Compound, Space group, Case, Theory, Remark, Calculated minimum direct band gap [eV], observed
CdHgSe2, "P3m1, #156", "biaxially strained by -4.5% in the (11-20) plane, cell otherwise fixed", DFT-PBE, doubtful: the gap is so narrow that the bands may be crossed or inverted, 0.128, -
VReSe4, -, "2D sheet, at the lattice parameters of VReS4", GLLB-SC, -, 1.765, -
SnPbSeTe, "R3m, #160", -, DFT-HSE06, -, 0.610, -
SnO2, "P-3m1, #164", -, HSE06@PBE, -, 3.337, SnO2 (P42/mnm): band gap = 3.6 eV (bulk)
K3Cu3As2, "R-3m, #166", ε_biax = +1.5% in the (0001) plane, DFT-r2SCAN, -, 1.548, -
InGaTe2, -, 2D sheet, DFT-r2SCAN, -, 1.740, -
Ca3NAs, "Pnma, #62", ε_biax = +1% in the (010) plane, DFT-PBEsol, -, 0.873, -
Mg3SSeTe, "P3m1, #156", 0.5 GPa, HSE03, -, 2.077, -
Cd6S2Se3Te, "P31m, #157", uniaxial strain ∥ [0001]: +2.4%, HSE06@PBE, -, 1.552, -
ScAlN2, "P3m1, #156", 5 GPa, GW (G0W0@PBEsol), -, 4.563, -
cubic perovskite LaAlO3, -, -, DFT-PBEsol, -, 3.525, "LaAlO3 (perovskite, R-3c): band gap = 5.6 eV"
MgCdTe2, "I-42d, #122", "uniaxial [001] strain of +3%, laterally clamped", PBE0, -, 2.883, -
zinc blende GaN, "F-43m, #216", uniaxial strain ∥ [001]: +1.5%, DFT (LDA), -, 1.496, "unstrained GaN (zincblende, F-43m): band gap = 3.3 eV (0 K)"
Sn2SSe3, "C2/m, #12", -, HSE06@PBE, -, 1.227, -
Ge4S2SeTe, "Pm, #6", ε_biax = +1% in the (001) plane, rev-vdW-DF2, -, 0.747, -
GeC7, P-43m, +0.5% biaxial strain in the (001) plane, HSEsol, -, 3.294, -